DFT results

formula; space group; theory; result; experiment
Sc2MgS4; Fd-3m; r2SCAN; "volumetric mass density 2.66 g cm⁻³; formation energy with respect to competing phases -14 meV atom⁻¹; energy of cohesion 5.15 eV/atom"; -
TaRuSr2O6; C2/m; r2SCAN; "volumetric mass density 7.30 g cm⁻³; formation energy with respect to competing phases 15 meV atom⁻¹; energy of cohesion 6.24 eV/atom; density of states at the Fermi level 0.27 per eV per atom"; -
FeAg2GeSe4; Pmn21; r2SCAN; "volumetric mass density 5.53 g cm⁻³; formation energy with respect to competing phases 19 meV atom⁻¹; energy of cohesion 3.32 eV/atom"; -
A15 AuV3; -; r2SCAN; "volumetric mass density 9.96 g cm⁻³; formation energy with respect to competing phases -26 meV atom⁻¹; energy of cohesion 4.45 eV/atom; density of states at the Fermi level 1.23 per eV per atom"; -
Nb2MnMg2O8; C2/c; r2SCAN+U; "volumetric mass density 4.68 g cm⁻³; formation energy with respect to competing phases 4 meV atom⁻¹"; -
CuNb3; P4/nmm; r2SCAN; "volumetric mass density 8.59 g cm⁻³; formation energy with respect to competing phases 33 meV atom⁻¹; energy of cohesion 5.75 eV/atom; density of states at the Fermi level 0.83 per eV per atom"; -
Nb2O5; Pmmn; r2SCAN; "volumetric mass density 4.49 g cm⁻³; formation energy with respect to competing phases 9 meV atom⁻¹; energy of cohesion 6.75 eV/atom"; Nb2O5 (phase not stated): density 4.47 g/cm³, cohesive energy 6.79 eV per atom
Rh2CrTiB2; P-62m; r2SCAN; "volumetric mass density 8.15 g cm⁻³; formation energy with respect to competing phases 69 meV atom⁻¹; energy of cohesion 5.86 eV/atom; density of states at the Fermi level 0.39 per eV per atom"; -
TmTe5; Cmcm; vdW-DF-cx; "volumetric mass density 6.59 g cm⁻³; formation energy with respect to competing phases 100 meV atom⁻¹; density of states at the Fermi level 0.30 per eV per atom"; -
Co5Al3; P4/mmm; r2SCAN; "volumetric mass density 6.87 g cm⁻³; formation energy with respect to competing phases 34 meV atom⁻¹; energy of cohesion 4.67 eV/atom; density of states at the Fermi level 0.50 per eV per atom"; -
AlCa2F7; Pnma; r2SCAN+rVV10; "volumetric mass density 3.16 g cm⁻³; formation energy with respect to competing phases 5 meV atom⁻¹; energy of cohesion 5.57 eV/atom"; -
Li4Ni3SnP4O16; Pm; r2SCAN+U; "volumetric mass density 3.88 g cm⁻³; formation energy with respect to competing phases 58 meV atom⁻¹"; -
CsPb3Bi; I4mm; r2SCAN+rVV10; "volumetric mass density 8.22 g cm⁻³; formation energy with respect to competing phases 19 meV atom⁻¹; energy of cohesion 2.76 eV/atom; density of states at the Fermi level 0.38 per eV per atom"; -
wolframite TaInO4; P2/c; r2SCAN+rVV10; "volumetric mass density 8.31 g cm⁻³; formation energy with respect to competing phases -62 meV atom⁻¹; energy of cohesion 6.41 eV/atom"; -
AlInN2; Pna21; r2SCAN+rVV10; "volumetric mass density 5.57 g cm⁻³; formation energy with respect to competing phases 10 meV atom⁻¹; energy of cohesion 4.90 eV/atom"; -
ZrV2O7; Pa-3; r2SCAN+U; "volumetric mass density 2.86 g cm⁻³; formation energy with respect to competing phases -33 meV atom⁻¹"; density 3.0223 g/cm³ (cubic, ceramic, 300 K, XRD Rietveld refinement)
CuTi2Sb3; P-4m2; PBEsol; "volumetric mass density 7.59 g cm⁻³; formation energy with respect to competing phases 70 meV atom⁻¹; density of states at the Fermi level 0.83 per eV per atom"; -
L12 Ni3Ge; -; PBEsol; "volumetric mass density 9.43 g cm⁻³; formation energy with respect to competing phases -50 meV atom⁻¹; density of states at the Fermi level 0.51 per eV per atom"; -
BiScO4; I41md; r2SCAN+rVV10; "volumetric mass density 6.85 g cm⁻³; formation energy with respect to competing phases 40 meV atom⁻¹; energy of cohesion 5.21 eV/atom"; -
Ba2IrO3; Immm; r2SCAN; "volumetric mass density 8.15 g cm⁻³; formation energy with respect to competing phases 61 meV atom⁻¹; energy of cohesion 5.39 eV/atom; density of states at the Fermi level 0.07 per eV per atom"; -
Pt3Te2; R32; r2SCAN; "volumetric mass density 13.12 g cm⁻³; formation energy with respect to competing phases 42 meV atom⁻¹; energy of cohesion 4.58 eV/atom; density of states at the Fermi level 0.31 per eV per atom"; -
Ta3Zr5Ra3LiO21; Cmc21; r2SCAN; "volumetric mass density 7.08 g cm⁻³; formation energy with respect to competing phases 19 meV atom⁻¹; energy of cohesion 6.98 eV/atom"; -
RhBiSe; P213; r2SCAN+rVV10; "volumetric mass density 10.32 g cm⁻³; formation energy with respect to competing phases -110 meV atom⁻¹; energy of cohesion 4.19 eV/atom"; density 10.47 g/cm³ (pyrite type, 298 K, ordered, X-ray density)
MoCrLaCaO6; Pc; r2SCAN+U; "volumetric mass density 5.87 g cm⁻³; formation energy with respect to competing phases 19 meV atom⁻¹"; -
IrNiHf4; I422; r2SCAN; "volumetric mass density 14.23 g cm⁻³; formation energy with respect to competing phases 44 meV atom⁻¹; energy of cohesion 6.73 eV/atom; density of states at the Fermi level 1.24 per eV per atom"; -
Al2Fe5B; I4/mcm; r2SCAN; "volumetric mass density 6.29 g cm⁻³; formation energy with respect to competing phases 140 meV atom⁻¹; energy of cohesion 4.69 eV/atom; density of states at the Fermi level 0.48 per eV per atom"; -
InNi2La4B6; R-3m; r2SCAN; "volumetric mass density 6.86 g cm⁻³; formation energy with respect to competing phases 21 meV atom⁻¹; energy of cohesion 5.49 eV/atom; density of states at the Fermi level 0.31 per eV per atom"; -
Sc2CaTe4; C2/m; r2SCAN+rVV10; "volumetric mass density 4.87 g cm⁻³; formation energy with respect to competing phases 10 meV atom⁻¹; energy of cohesion 4.52 eV/atom"; -
β1-Cu3Al; Fm-3m; r2SCAN; "volumetric mass density 7.48 g cm⁻³; formation energy with respect to competing phases 17 meV atom⁻¹; energy of cohesion 4.00 eV/atom; density of states at the Fermi level 0.26 per eV per atom"; -
Mn23Dy6; Fm-3m; r2SCAN; "volumetric mass density 7.23 g cm⁻³; formation energy with respect to competing phases -36 meV atom⁻¹; density of states at the Fermi level 0.43 per eV per atom"; -
Sr2SbCl; R-3m; r2SCAN; "volumetric mass density 3.96 g cm⁻³; formation energy with respect to competing phases 94 meV atom⁻¹; energy of cohesion 3.67 eV/atom"; -
GaMoNbC; P-3m1; r2SCAN; "volumetric mass density 8.12 g cm⁻³; formation energy with respect to competing phases 52 meV atom⁻¹; energy of cohesion 6.00 eV/atom; density of states at the Fermi level 0.46 per eV per atom"; -